HSE06 run on wolframite-type magnesium molybdate (space group P2/c, monoclinic), titanium replacing molybdenum, 1 in 4 finished: theoretical energy gap between occupied and unoccupied states = 2.108 eV, net μ_spin per cell = 2 μ_B, maximum local spin moment = 0.817 μ_B
r²SCAN run on SrCa2ZnN (space group Pmmm), K substituting for Sr, 1 in 6 finished: a-axis lattice constant = 4.845 Å, b lattice parameter = 4.855 Å, unit cell dimension c = 5.333 Å, ⟨d_NN⟩ (dopant site, 2-fold coordination) = 2.862 Å, relative change in volume per atom = 0.629 %